DFT results

crystal  symmetry  system  functional  remark  result
Ge2 La1 Nd1 Ni4 Sb2  Imma  -  DFT-PBEsol  doubtful  excess enthalpy over a mechanical mixture of P4/nmm LaNi$_2$GeSb and P4/nmm NdNi$_2$GeSb 1.383 meV atom⁻¹
intermetallic Ru$_3$Co$_3$Ni$_2$Al$_4$(100)  P2/m  18.2 Å film  DFT-PBEsol  -  average nearest-neighbor distance 2.446 angstrom; film thickness t from the outermost nuclear positions 16.50 angstrom; min. internuclear distance 2.359 angstrom
Ta2NbSi3C6  P3m1  neutral Nb-on-Si antisite (site 1 of 3), 36-atom cell  DFT-PBEsol  -  density of states within about 0.4 eV of the Fermi energy 0.202 states/eV per atom
intermetallic HfPt$_2$(101)  I4/mmm  12.7 Å film  DFT-r2SCAN  -  surface formation energy 2.0 J m-2
cesium lanthanum silver iodide (Cs$_2$LaAgI$_6$)  P$\bar{3}$m1  -  DFT-PBEsol  -  a-axis lattice constant 8.362 angstrom; lattice parameter c 7.056 angstrom; mass density 4.951 g/cm³; average nearest-neighbor distance 3.255 angstrom; min. internuclear distance 3.020 angstrom
intermetallic CoPt$_2$Cu  R3m  -  EAM (force field)  without LO-TO splitting  highest-frequency Γ mode without LO–TO splitting 266 cm^-1
CdHg4ZnS6  Cm  (010) surface, 6.1 Å film  DFT-r2SCAN  -  surface formation energy 0.3 J m-2
Br1 Cs2 I5 K4  Amm2  -  DFT-PBEsol  -  mean electronic dielectric constant ε$_∞$ 2.858; long-wavelength refractive index n$_∞$ averaged over polarisation directions 1.691
MgLaPdSi2  I-4m2  (100) surface, 10.4 Å film  DFT-r2SCAN  -  density of states within about 0.2 eV of the Fermi energy 0.369 states/eV per atom
intermetallic Sc$_2$HfIn$_3$(101)  P4/mmm  9.2 Å film  rev-vdW-DF2  doubtful: it includes the strain energy of another functional's geometry  surface formation energy 1.4 J m-2
LiBaGaP2  C2/m  (100) surface, 5.4 Å film  HSE12  doubtful: it includes the strain energy of another functional's geometry  surface formation energy 0.9 J m-2
TiNbCAs  P-6m2  Si substituting for As (next to 6 Ti), 1 in 8  MACE-MPA-0 (machine-learned potential)  -  ΔE$_{sub}$ 0.5 eV